SrCoO6Br in P312 was studied in GGA-PBEsol, where its atomic volume equals 12.4 Å3/atom.